At the RPBE at r2SCAN's lattice level, Be on Ga's site next to Si on Ga's site in zinc-blende GaAs (F-43m) (charge 0, Cs symmetry) shows a mean Be–As distance over 4 neighbors of the defect Be atom in a 64-site cell with one k-point of 2.274 Å and a mean Si–As distance over 4 neighbors of the defect Si atom in a 64-site cell with one k-point of 2.401 Å.